| crystal | space group | system | method | remark | result |
|---|---|---|---|---|---|
| RuB2 | No. 59 | Ca-on-Ru substitution (CaRu), 1/8 substitution | r2SCAN+SOC | - | density of states within about 0.4 eV of the Fermi level 0.266 states/eV per atom |
| Mg5Pd6Sn | P2/m | (001) surface, 6.6 Å film | HSE06 | - | work function 4.16 eV |
| W2MoVTe8 | No. 44 | neutral W monovacancy (v_W), 24-atom cell, μi = μi(pure element) | PET-OMat-S (machine-learned potential) | doubtful: it includes the strain energy of another functional's geometry | formation energy 2.22 eV |
| TlSe-type In0.5Ga0.5Te | - | - | PBEsol0 | - | calculated widest gap near the Fermi level 0.762 eV; calculated gap between filled and empty levels 0.762 eV |
| Au8CdCu5Zn2 | Cm | close pair | HSE06 | doubtful: it includes the strain energy of another functional's geometry | interaction energy of the pair (negative for attraction) -0.206 eV |
| BaZn2Sb2 | No. 164 | - | GGA-PBEsol | - | calculated band gap 0.00 eV |
| Y8RuCu2 | No. 12 | - | MACE-MPA-0 (machine-learned potential) | - | formation energy -0.16 eV per atom |
| CoNiB2 | No. 12 | - | GGA-PBEsol | - | volume 7.7 Å³ per atom |